Calculated properties

TaNb5Pt2 (P-4m2)
functional: r²SCAN
platinum electric field gradient (V_zz): -1.97 ×10²¹ V/m²
η of the EFG at Pt: 0.19

Au3CsS2 (No. 164)
functional: r2SCAN+rVV10
gold electric field gradient (V_zz): -47.0 ×10²¹ V/m²
η of the EFG at Au: 0.14

Pt2RuV2 (No. 12)
functional: r²SCAN
platinum electric field gradient (V_zz): -4.59 ×10²¹ V/m²
η of the EFG at Pt: 0.41

NaTlHgCl4 (P21/m)
functional: r2SCAN+rVV10
mercury electric field gradient (V_zz): 11.3 ×10²¹ V/m²
η of the EFG at Hg: 0.79
modulus of the mercury nuclear quadrupole coupling e²Qq/h: 106 MHz
highest-frequency Hg NQR line: 58.2 MHz

AuNbZr2 (No. 123)
functional: r²SCAN
gold electric field gradient (V_zz): -26.9 ×10²¹ V/m²
η of the EFG at Au: 0.00
modulus of the gold nuclear quadrupole coupling e²Qq/h: 355 MHz
highest-frequency Au NQR line: 178 MHz

Cl6HgPb2 (No. 58)
functional: r2SCAN+rVV10
mercury electric field gradient (V_zz): -11.3 ×10²¹ V/m²
η of the EFG at Hg: 0.09
modulus of the mercury nuclear quadrupole coupling e²Qq/h: 105 MHz
highest-frequency Hg NQR line: 52.8 MHz

AcCsHgSe3 (No. 63)
functional: r2SCAN+rVV10
mercury electric field gradient (V_zz): -22.9 ×10²¹ V/m²
η of the EFG at Hg: 0.18

AuBaP (No. 194)
functional: r2SCAN+rVV10
gold electric field gradient (V_zz): 56.5 ×10²¹ V/m²
η of the EFG at Au: 0.00

Ga3IrSc3 (No. 12)
functional: r²SCAN
iridium electric field gradient (V_zz): -19.9 ×10²¹ V/m²
η of the EFG at Ir: 0.52
modulus of the iridium nuclear quadrupole coupling e²Qq/h: 392 MHz
highest-frequency Ir NQR line: 204 MHz

AuC2GeTi4 (No. 187)
functional: r²SCAN
gold electric field gradient (V_zz): -35.5 ×10²¹ V/m²
η of the EFG at Au: 0.00
modulus of the gold nuclear quadrupole coupling e²Qq/h: 469 MHz
highest-frequency Au NQR line: 235 MHz

Pt2ScZn3 (No. 191)
functional: r²SCAN
platinum electric field gradient (V_zz): 7.60 ×10²¹ V/m²
η of the EFG at Pt: 0.00

Hg3Th (No. 194)
functional: r²SCAN
mercury electric field gradient (V_zz): 17.5 ×10²¹ V/m²
η of the EFG at Hg: 0.91

Mg8Pt2Si (No. 71)
functional: r²SCAN
platinum electric field gradient (V_zz): -8.52 ×10²¹ V/m²
η of the EFG at Pt: 0.24

Yb5Pt3 (P63/mcm)
functional: r²SCAN
platinum electric field gradient (V_zz): -13.2 ×10²¹ V/m²
η of the EFG at Pt: 0.21

AuLaSr2 (No. 99)
functional: r²SCAN
lanthanum electric field gradient (V_zz): 0.97 ×10²¹ V/m²
modulus of the lanthanum nuclear quadrupole coupling e²Qq/h: 4.84 MHz
highest-frequency La NQR line: 1.04 MHz
gold electric field gradient (V_zz): -3.50 ×10²¹ V/m²
η of the EFG at Au: 0.00

Ca2PtZn7 (No. 115)
functional: r²SCAN
platinum electric field gradient (V_zz): -4.42 ×10²¹ V/m²
η of the EFG at Pt: 0.00

CdHgSSe (No. 160)
functional: r2SCAN+rVV10
mercury electric field gradient (V_zz): -3.16 ×10²¹ V/m²
η of the EFG at Hg: 0.00
modulus of the mercury nuclear quadrupole coupling e²Qq/h: 29.6 MHz
highest-frequency Hg NQR line: 14.8 MHz

KLa2O6Os (No. 14)
functional: r²SCAN
osmium electric field gradient (V_zz): -7.47 ×10²¹ V/m²
η of the EFG at Os: 0.34
modulus of the osmium nuclear quadrupole coupling e²Qq/h: 155 MHz
highest-frequency Os NQR line: 79.2 MHz

FeIr2Y2 (No. 71)
functional: r²SCAN
iridium electric field gradient (V_zz): -32.7 ×10²¹ V/m²
η of the EFG at Ir: 0.48

Au2Ba2Sn (No. 15)
functional: r²SCAN
gold electric field gradient (V_zz): 43.6 ×10²¹ V/m²
η of the EFG at Au: 0.46

In6IrSSe2 (No. 1)
functional: r2SCAN+rVV10
iridium electric field gradient (V_zz): 13.4 ×10²¹ V/m²
η of the EFG at Ir: 0.59
modulus of the iridium nuclear quadrupole coupling e²Qq/h: 265 MHz
highest-frequency Ir NQR line: 140 MHz

PdPtTa (No. 40)
functional: r²SCAN
platinum electric field gradient (V_zz): -17.5 ×10²¹ V/m²
η of the EFG at Pt: 0.01

CrNi2Ir (I-4m2)
functional: r²SCAN
iridium electric field gradient (V_zz): 0.73 ×10²¹ V/m²
η of the EFG at Ir: 0.29

IrPS (No. 29)
functional: r²SCAN
iridium electric field gradient (V_zz): -3.78 ×10²¹ V/m²
η of the EFG at Ir: 0.53
modulus of the iridium nuclear quadrupole coupling e²Qq/h: 74.6 MHz
highest-frequency Ir NQR line: 39.0 MHz

AlHgIO6 (No. 163)
functional: r²SCAN
mercury electric field gradient (V_zz): -6.79 ×10²¹ V/m²
η of the EFG at Hg: 0.00
modulus of the mercury nuclear quadrupole coupling e²Qq/h: 63.6 MHz
highest-frequency Hg NQR line: 31.8 MHz

Zr2Ir3Si (R-3m)
functional: r²SCAN
iridium electric field gradient (V_zz): -14.6 ×10²¹ V/m²
η of the EFG at Ir: 0.50

AuITe (No. 14)
functional: r2SCAN+rVV10
gold electric field gradient (V_zz): 19.6 ×10²¹ V/m²
η of the EFG at Au: 0.28
modulus of the gold nuclear quadrupole coupling e²Qq/h: 259 MHz
highest-frequency Au NQR line: 131 MHz

Ag3PtSr2 (No. 8)
functional: r²SCAN
platinum electric field gradient (V_zz): 13.5 ×10²¹ V/m²
η of the EFG at Pt: 0.63

Ti3MoPt (Cmcm)
functional: r²SCAN
platinum electric field gradient (V_zz): 4.33 ×10²¹ V/m²
η of the EFG at Pt: 0.26

ZrIr (P21/m)
functional: r²SCAN
iridium electric field gradient (V_zz): 8.10 ×10²¹ V/m²
η of the EFG at Ir: 0.31

CoIrTe4 (P2/m)
functional: r2SCAN+rVV10
iridium electric field gradient (V_zz): 4.27 ×10²¹ V/m²
η of the EFG at Ir: 0.08

Al3Au2HfNiZr2 (No. 38)
functional: r²SCAN
gold electric field gradient (V_zz): -17.4 ×10²¹ V/m²
η of the EFG at Au: 0.20
modulus of the gold nuclear quadrupole coupling e²Qq/h: 231 MHz
highest-frequency Au NQR line: 116 MHz